Simulation summary

We ran r2SCAN+SOC on the (001) surface plane of Rh4MgGe6 (space group I-42m, #121) (9.0 Å film) and found that its D(E) averaged from about 0.2 eV below to about 0.2 eV above E_F is 0.417 states/eV per atom. When the (010) surface of Ta11W (space group Cmmm) (13.9 Å film) is calculated with HSE06, the D(E) averaged from about 0.2 eV below to about 0.2 eV above E_F is 0.997 states/eV per atom. When the (11-20) surface plane of AlMn4C2As (space group P-6m2, #187) (7.3 Å film) is calculated with LDA, the D(E) averaged from about 0.2 eV below to about 0.2 eV above E_F is 0.697 states/eV per atom, the spin polarization ratio near the Fermi energy is -31.97 % and the maximum atom-resolved spin moment is 2.576 Bohr magnetons. When the (110) surface of Pt2Pd3Cu (space group P4/mmm) (7.8 Å film) is calculated with HSE06, the D(E) averaged from about 0.2 eV below to about 0.2 eV above E_F is 0.656 states/eV per atom. We ran r²SCAN on the (10-10) surface of In6N3PAs2 (space group P31m) (17.3 Å film) and found that its D(E) averaged from about 0.2 eV below to about 0.2 eV above E_F is 0.047 states/eV per atom. We ran PBEsol on the (010) surface plane of Ga2IrLa5 (space group Pbam, #55) (12.1 Å film) and found that its D(E) averaged from about 0.2 eV below to about 0.2 eV above E_F is 1.179 states/eV per atom. When YAlC (space group Cmcm) is calculated with r2SCAN+SOC, the D(E) averaged from about 0.2 eV below to about 0.2 eV above E_F is 0.122 states/eV per atom. When the (100) surface of CsK2OsO4 (space group I-4m2) (16.0 Å film) is calculated with PBEsol, the D(E) averaged from about 0.2 eV below to about 0.2 eV above E_F is 0.652 states/eV per atom, the spin polarization ratio near the Fermi energy is 98.12 % and the maximum atom-resolved spin moment is 0.509 Bohr magnetons. We ran r²SCAN on the (110) surface of Sc5RhAu4 (space group P4/mmm) (4.7 Å film) and found that its D(E) averaged from about 0.2 eV below to about 0.2 eV above E_F is 0.861 states/eV per atom. When the (100) surface plane of Pt7V (space group I4/mmm, #139) (9.7 Å film) is calculated with PBEsol, the D(E) averaged from about 0.2 eV below to about 0.2 eV above E_F is 1.139 states/eV per atom, the spin polarization ratio near the Fermi energy is 18.34 % and the maximum atom-resolved spin moment is 0.985 Bohr magnetons. We ran HSE06 on the (110) surface of TaRu2In (space group Fm-3m) (8.9 Å film) (remark: doubtful) and found that its D(E) averaged from about 0.2 eV below to about 0.2 eV above E_F is 0.331 states/eV per atom. When the (100) surface of SrAu2ZnSn (space group I-4m2) (11.0 Å film) is calculated with PBEsol, the D(E) averaged from about 0.2 eV below to about 0.2 eV above E_F is 0.453 states/eV per atom. We ran SCAN+rVV10 on the (100) surface plane of Sn4Rh3 (space group C2/m, #12) (6.3 Å film) and found that its D(E) averaged from about 0.2 eV below to about 0.2 eV above E_F is 0.547 states/eV per atom. We ran PBEsol on the (10-10) surface of AuCu5 (space group P-62m) (11.7 Å film) and found that its D(E) averaged from about 0.2 eV below to about 0.2 eV above E_F is 0.293 states/eV per atom. When the (010) surface plane of Ga2Zr (space group Cmmm, #65) (6.4 Å film) is calculated with AM05, the D(E) averaged from about 0.2 eV below to about 0.2 eV above E_F is 0.375 states/eV per atom. When the (10-10) surface of MgIn6Sn2 (space group P-3m1) (9.0 Å film) is calculated with mTASK (remark: doubtful), the D(E) averaged from about 0.2 eV below to about 0.2 eV above E_F is 0.276 states/eV per atom. We ran r2SCAN+SOC on the (001) surface plane of SnTaTi (space group I4/mmm, #139) (7.3 Å film) and found that its D(E) averaged from about 0.2 eV below to about 0.2 eV above E_F is 0.674 states/eV per atom. We ran r²SCAN on a (110)-oriented film of Mn2VNb (about 10 Å thick) and found that its D(E) averaged from about 0.2 eV below to about 0.2 eV above E_F is 0.743 states/eV per atom. When the (11-20) surface plane of AgPt2 (space group P-3m1, #164) (12.4 Å film) is calculated with HSE06, the D(E) averaged from about 0.2 eV below to about 0.2 eV above E_F is 0.706 states/eV per atom. We ran r²SCAN on the (0001) surface plane of Sn2Ti6O (space group P-3m1, #164) (18.9 Å film) and found that its D(E) averaged from about 0.2 eV below to about 0.2 eV above E_F is 0.996 states/eV per atom. We ran PBEsol on the (001) surface plane of In5AuPd6 (space group Immm, #71) (6.8 Å film) and found that its D(E) averaged from about 0.2 eV below to about 0.2 eV above E_F is 0.335 states/eV per atom. When Zr2Ge (space group P-62m, #189) is calculated with SOGGA, the D(E) averaged from about 0.2 eV below to about 0.2 eV above E_F is 0.661 states/eV per atom. We ran HSE12s on the (10-10) surface plane of IrV3Zr2 (space group P63/mmc, #194) (8.9 Å film) and found that its D(E) averaged from about 0.2 eV below to about 0.2 eV above E_F is 0.881 states/eV per atom. We ran HSE06 on the (10-10) surface plane of GaIr3Sc2 (space group P-3m1, #164) (7.6 Å film) and found that its D(E) averaged from about 0.2 eV below to about 0.2 eV above E_F is 0.412 states/eV per atom. We ran LDA on Ti4TaC5 (space group I4/m, #87) and found that its D(E) averaged from about 0.2 eV below to about 0.2 eV above E_F is 0.230 states/eV per atom. We ran HSE06 on the (10-10) surface plane of AlCo3Zr2 (space group P63/mmc, #194) (13.1 Å film) and found that its D(E) averaged from about 0.2 eV below to about 0.2 eV above E_F is 0.615 states/eV per atom. When the (110) surface of Y4ScCu5 (space group P4/mmm) (9.6 Å film) is calculated with LDA, the D(E) averaged from about 0.2 eV below to about 0.2 eV above E_F is 0.915 states/eV per atom. When the (110) surface of Mg4Sc5Al (space group P4/mmm) (9.9 Å film) is calculated with r²SCAN, the D(E) averaged from about 0.2 eV below to about 0.2 eV above E_F is 1.247 states/eV per atom. We ran TM on PbCuHo (space group P63mc, #186) and found that its D(E) averaged from about 0.2 eV below to about 0.2 eV above E_F is 1.902 states/eV per atom, its spin polarization ratio near the Fermi energy is -83.42 % and its maximum atom-resolved spin moment is 3.577 Bohr magnetons. When the (010) surface of TaNbMoP3 (space group Amm2) (9.8 Å film) is calculated with PBEsol (remark: doubtful: the cells may differ in a second way, such as a distortion that only some of them made, so their differences needn't come from the stated change), the D(E) averaged from about 0.2 eV below to about 0.2 eV above E_F is 0.569 states/eV per atom. We ran r2SCAN+SOC on the (100) surface plane of AgMgBaGe2 (space group I-4m2, #119) (9.0 Å film) and found that its D(E) averaged from about 0.2 eV below to about 0.2 eV above E_F is 0.406 states/eV per atom. We ran r2SCAN+D4 on the (100) surface plane of CuRbFCl2 (space group I4/mcm, #140) (7.3 Å film) (remark: doubtful: the k-mesh, or the interpolation on it, may be too coarse) and found that its D(E) averaged from about 0.2 eV below to about 0.2 eV above E_F is 0.215 states/eV per atom.